Computed values

## V3Ni10Zn (space group C2/m)
DFT-r2SCAN results
average volume per atom: 11 Å³/atom

## CsRbSi4O9(10-11) (space group P63)
DFT-r2SCAN results
remark: may be polar
specific surface energy: 1.4 J/m²